triclinic Dy₂B₄O₉ (space group P1̄) by r2SCAN => ωLO,max 1439 1/cm
orthorhombic ZnErCsTe₃ (space group Cmcm) by r²SCAN and r²SCAN+rVV10 => ωLO,max 199 1/cm